| Crystal | System | Method | Remark | Highest defect-mode frequency in the harmonic, fixed-host approximation [1/cm] | Bader effective charge of that F [e] |
|---|---|---|---|---|---|
| fluorine substituting for oxygen in amorphous InGaZnO4 | charge -1, as a fluoride ion, with two electrons trapped near it, with F bonded to Zn at 1.98 Å, Ga at 1.98 Å | r2SCAN | a learned potential made the glass | 446 | -0.81 |